Computed values

Q: What does r²SCAN on r²SCAN+rVV10 geometries give for a surface Mo atom (bonded to 10 Mo, and to Ge of the adsorbate; 0.1 Å above the adsorbate-free surface's top heavy atom) beside reacted GeH4 (split into GeH (on Mo) and 3 × H (on Mo)) on bare Mo(110) slab (coverage 0.89 per nm²) (remark: other products may be lower)?
A: The Bader charge of Mo (ground state) is 0.09 e and the Bader charge of Mo (with the core hole, counting its charge) is -0.35 e.